DFT results

1. gallium zinc oxide (amorphous, 1 Ga per 5 Zn), Zn atom (bonded to 3 O; 2.77 Å from the defect) at interstitial H (charge +1; as a hydroxyl; nearest metals Zn at 2.4 Å, Zn at 2.4 Å, Zn at 2.6 Å, Zn at 2.8 Å and Zn at 2.8 Å): r2SCAN meta-GGA (remark: such values missed their lab check; a learned potential made the glass; includes a lasting rearrangement of the glass) ⁶⁷Zn quadrupolar coupling constant C_Q 55.2 MHz, quadrupolar asymmetry parameter ηQ 0.32
2. indium zinc oxide (amorphous, 1 In per 3 Zn), Zn atom (bonded to 4 O; 3.27 Å from the defect) at interstitial H (charge -1; as a hydroxyl; nearest metals In at 2.4 Å, Zn at 2.5 Å, Zn at 2.6 Å, Zn at 2.8 Å and Zn at 2.9 Å): LAK on r2SCAN geometries (remark: such values missed their lab check; a learned potential made the glass; it may ionize in a larger cell; metals trap two of the electrons, and in HSE06 such forms are almost never as stable as charge +1; includes a lasting rearrangement of the glass) ⁶⁷Zn quadrupolar coupling constant C_Q 19.4 MHz
3. amorphous mixed oxide of indium, gallium and zinc in the atomic proportions 5:1:3, Zn atom (bonded to 5 O; to 4 O without the defect; 3.89 Å from the defect) at interstitial H (charge -1; as a hydroxyl; nearest metals Zn at 2.4 Å, Zn at 2.5 Å, In at 2.5 Å, In at 2.9 Å and In at 3.3 Å): HSE06 on r2SCAN geometries (remark: such values missed their lab check; a learned potential made the glass; it may ionize in a larger cell; metals trap two of the electrons, and in HSE06 such forms are almost never as stable as charge +1; includes a lasting rearrangement of the glass; the sign means little, as η is near 1) ⁶⁷Zn quadrupolar coupling constant C_Q -20.2 MHz
4. gallium zinc oxide (amorphous, 1 Ga per 2 Zn), Zn atom (bonded to 4 O; 3.40 Å from the defect) at an O vacancy (charge 0; the missing O was bonded to 2 Ga and 1 Zn; nearest metals Ga at 1.6 Å, Ga at 1.6 Å, Zn at 2.9 Å, Zn at 3.4 Å and Zn at 3.4 Å): HSE06 on r2SCAN geometries (remark: such values missed their lab check; a learned potential made the glass; includes a lasting rearrangement of the glass) ⁶⁷Zn quadrupolar coupling constant C_Q -42.3 MHz